DFT results

At the DD-RSH-CAM level, the Cd_Hf defect in ordered Hf₀.₅Zr₀.₅O₂ (P2₁, no. 4) (ordered phase of the alloy) (remark: this charge state isn't settled) shows a d_NN(Cd–O) at q = +2 of 2.16 Å and a distance of the Cd atom from the lattice site, charge +2 of 0.14 Å.